First-principles data

Crystal	System	Method	Remark	Lower-bound log₁₀ uptake-rate ratio, oxidised TiN/SiO2, at 250 °C	Upper bound on log10(rox-TiN/r_SiO2) at 250 °C
TiN(111), with a full layer of O in the places of the next N, and H on one O in three versus amorphous SiO2 with 4.1 OH per nm²	initial uptake of MoCl5 after the inhibitor acetic acid (100 Pa; a full layer wherever it stays), precursor at 10 Pa	transition-state theory on r2SCAN+rVV10 (no better than guessing on published processes)	this method missed its lab check on sticking probabilities; first steps on ideal surfaces, not a film's selectivity; one patch of a glass that a learned potential made; the limits are for a further step that takes 1 s or no time; the slab has a lower form; this approach missed its lab check on selectivity; uptake on oxidised TiN is rough	11.1	17.7